crystal & case & method & remark & segregation energy from its most stable site in bulk W (negative if bound) (most stable site) [eV] \\
\hline
Al at the symmetric Σ5 (310)[001] tilt GB in W (bcc) & solute coverage of 1.26 nm⁻² & r²SCAN & this method missed its lab check & -0.42 \\